Computed values

r²SCAN gives an O atom (neighbours Ga at 1.91 Å (which has 5 O), Ga at 2.14 Å (3 O), In at 2.16 Å (5 O), In at 2.26 Å (5 O); 3.78 Å from the defect) at an O vacancy holding one H (charge 0; as H on metal; the missing O was bonded to 2 Ga and 1 Zn; nearest metals Ga at 1.7 Å, Ga at 1.9 Å, Zn at 2.6 Å, Ga at 3.0 Å and Ga at 3.2 Å) in amorphous In-Ga-Zn-O (In:Ga:Zn = 1:2:1) (remark: a learned potential made the glass; it may ionize in a larger cell; this form is never the stable one in HSE06) a net s spin on the atom (in its PAW sphere) of 0.008 electrons and a net p spin on the atom (in its PAW sphere) of 0.038 electrons.